Simulation summary

| Crystal | Space group | System | Method | Remark | Result |
|---|---|---|---|---|---|
| Cs2 S1 Te2 Zn2(110) surface | C2/m, #12 | 12.4 Å slab | HISS+SOC | - | electron affinity 1.2 eV |
| C2 Cr1 Mo2 Nb1 | P3m1, #156 | point defect Ti_Nb, 1 in every 4 substituted | r²SCAN | - | lattice constant a 3.018 Å; lattice constant c 9.212 Å; mean distance from the doped site to its 3 nearest neighbours 2.106 Å; change in volume per atom -0.769 % |
| Na3N (sodium nitride) | Pm-3m, #221 | point defect P_N, 1 in every 8 substituted | PBEsol+D3(BJ) | - | density of states within about 0.4 eV of the Fermi level 0.581 states/eV per atom |
| Mg6Ir2Ag | P-3m1 | (11-20) surface, 4.5 Å film | DFT-LDA | doubtful: it includes the strain energy of another functional's geometry | surface energy 1.2 J/m2 |
| wurtzite-derived Mg2SbN3 | Cmc21, #36 | - | HSE | doubtful | formation energy -0.4 eV/atom |
| Sr3HfGe2O9 | P-3m1 | - | r²SCAN | - | lattice constant a 5.513 Å; lattice constant c 6.781 Å |
| Hf1 Li4 Na4 O8 Sn1 | P-1, #2 | - | r²SCAN | - | volume 12 Å³/atom |
| Pt1 Zn3 | - | slab model of the (100) surface, around 8 angstroms thick, outermost platinum swapped out for palladium | HISS | doubtful | density of states within about 0.2 eV of the Fermi level 0.220 states/eV per atom |
| Nb1 Sn1 Y1 | P4/nmm, #129 | - | HSE | - | density of states within about 0.2 eV of the Fermi level 0.817 states/eV per atom |
| Sn3Pt2S10 | C2/m | As substituting for S (site 1 of 5), 1 in 30 | rVV10 | doubtful | net spin moment of the cell 0.444 μB; largest spin moment on one atom 0.087 μB |
| Ag9 Cu1(110) surface | P4/mmm, #123 | 6.1 Å slab | GGA-PBEsol | - | density of states within about 0.2 eV of the Fermi level 0.279 states/eV per atom |
| In2 La1 Pd9 | P4/mmm, #123 | - | HSEsol | - | density of states within about 0.4 eV of the Fermi level 0.392 states/eV per atom |
| Al2 Ti1 | Pmmn, #59 | - | r²SCAN | - | formation energy -0.2 eV/atom |
| Ag3 Au1 In2 | P3m1, #156 | point defect Cd_Ag (site 4 of 6), 1 in every 24 substituted | HISS | - | density of states within about 0.4 eV of the Fermi level 0.275 states/eV per atom |
| LiYbO2 (lithium ytterbium oxide) | - | slab model of the (001) surface, around 7 angstroms thick, outermost ytterbium swapped out for erbium | GGA-PBEsol | 4f levels left out | ionization energy 3.5 eV |
| Zr2Ti3Si4 | P21/c | (010) surface, 13.5 Å film | r²SCAN | - | density of states within about 0.2 eV of the Fermi level 0.685 states/eV per atom |